r2SCAN run on SiGe(001) with a GdSi overlayer finished: specific interfacial energy = 0.686 J/m²
r2SCAN run on TiGe2 on CdSe(000-1) finished: specific interfacial energy = 0.549 J/m²
r2SCAN run on SiGe(001) with a Mo overlayer finished: specific interfacial energy = 1.03 J/m²
r2SCAN run on GaSb(001) with a MoSi2 overlayer finished: specific interfacial energy = 2.00 J/m²
r2SCAN run on Ni on BeTe(001) finished: specific interfacial energy = 1.34 J/m²
r2SCAN run on CoSi2 on InAs(110) finished: specific interfacial energy = 1.41 J/m²
r2SCAN run on SiGe(001) with a Nb5Si3 overlayer finished: specific interfacial energy = 1.48 J/m²
r2SCAN run on InAlAs2(001) with a Pd2Si overlayer finished: specific interfacial energy = 0.997 J/m²
r2SCAN run on Ge(111) with a Gd5Si3 overlayer finished: specific interfacial energy = -0.653 J/m²
r2SCAN run on Ru2Si on Si(110), with segregated In finished: specific interfacial energy = -0.0811 J/m²
r2SCAN run on BP(110) with a TiSi2 overlayer finished: specific interfacial energy = 1.55 J/m²
r2SCAN run on Sn on CdTe(110) finished: specific interfacial energy = 0.403 J/m²